Simulation summary

1. ScSiB3O8 (#14): DFT-r2SCAN volume per atom 8.9 Å3/atom
2. NaZnP (#129): DFT-r2SCAN volume per atom 18.6 Å3/atom
3. tellurium dibromide (#63): r2SCAN+D4 volume per atom 33.4 Å3/atom
4. Bi2HgSe2Br4 (#12): DFT-r2SCAN volume per atom 30.5 Å3/atom
5. Cs2Au (#62): DFT-PBE volume per atom 53.4 Å3/atom
6. CaY2Te2Br4 (#12): DFT-r2SCAN volume per atom 36.1 Å3/atom
7. VMoO5(OH) (#1): DFT-r2SCAN volume per atom 12.0 Å3/atom
8. GePSeS2 (#14): r2SCAN+D4 volume per atom 23.5 Å3/atom
9. RaAu2 (#191): DFT-r2SCAN volume per atom 30.1 Å3/atom
10. CsSbO(OH)2 (#11): DFT-HSE06 volume per atom 18.2 Å3/atom
11. Tl2CaS2 (#164): r2SCAN+rVV10 volume per atom 27.4 Å3/atom
12. ZrSnO3 (#148): vdW-DF-cx volume per atom 17.2 Å3/atom